{"formula": "Si7C", "sg": "Amm2", "case": "+2.25% shear strain between [100] and [001]", "xc": "DFT-r2SCAN", "lowest optical phonon at the zone centre (negative if imaginary) [cm⁻¹]": 105.4}
{"formula": "Ag2NiAl3", "sg": "P4/mmm", "xc": "HSE12s", "lowest optical phonon at the zone centre (negative if imaginary) [cm⁻¹]": 58.86}
{"formula": "HfRh2Zn", "sg": "I4/mmm", "case": "on the lattice of TaRh2Zn", "xc": "DFT-r2SCAN", "lowest optical phonon at the zone centre (negative if imaginary) [cm⁻¹]": 146.0}
{"formula": "ordered HgS0.5Se0.5", "sg": "P-4m2", "xc": "DFT (LDA)", "lowest optical phonon at the zone centre (negative if imaginary) [cm⁻¹]": 16.41}
{"formula": "Rh2ZnAl", "sg": "Fm-3m", "case": "uniaxial [001] strain of +2%, laterally clamped", "xc": "MACE-MPA-0 (machine-learned potential)", "lowest optical phonon at the zone centre (negative if imaginary) [cm⁻¹]": 170.8}
{"formula": "MgHgS2", "sg": "P-4m2", "xc": "PET-OMAD-S (machine-learned potential)", "lowest optical phonon at the zone centre (negative if imaginary) [cm⁻¹]": 52.40, "mean lattice thermal conductivity at 300 K [W/(m K)]": 2.344, "lattice thermal conductivity across the c axis at 300 K [W/(m K)]": 2.841, "lattice thermal conductivity along the c axis at 300 K [W/(m K)]": 1.349, "mean lattice thermal conductivity at 300 K with a single isotope of each element [W/(m K)]": 2.371}
{"formula": "MgGaAlSe2Te2", "sg": "C2", "xc": "PET-MAD-S 1.6 (machine-learned potential)", "lowest optical phonon at the zone centre (negative if imaginary) [cm⁻¹]": 60.51}
{"formula": "Al4PBiSb2", "sg": "P-4m2", "xc": "DFT-r2SCAN", "lowest optical phonon at the zone centre (negative if imaginary) [cm⁻¹]": 48.31}
{"formula": "Ca2OTe", "sg": "P4/nmm", "xc": "DFT-PBEsol", "lowest optical phonon at the zone centre (negative if imaginary) [cm⁻¹]": 58.33, "mean electronic relative permittivity": 5.927, "mean linear thermal expansion coefficient at 300 K [10⁻⁶/K]": 13.32, "thermal expansion coefficient across the c axis at 300 K [10⁻⁶/K]": 12.69, "thermal expansion coefficient along the c axis at 300 K [10⁻⁶/K]": 14.57, "mean Grüneisen parameter at 300 K": 1.330}
{"formula": "Y2LuFeO", "sg": "P4/mmm", "case": "at 15 GPa", "xc": "DFT-PBEsol", "lowest optical phonon at the zone centre (negative if imaginary) [cm⁻¹]": 80.07}
{"formula": "ordered HgSe0.75Te0.25", "sg": "Pmm2", "xc": "PET-OMat-S (machine-learned potential)", "lowest optical phonon at the zone centre (negative if imaginary) [cm⁻¹]": 19.77}
{"formula": "Ca2ZrFeO6", "sg": "Fm-3m", "xc": "PET-OMat-S (machine-learned potential)", "lowest optical phonon at the zone centre (negative if imaginary) [cm⁻¹]": -212.8}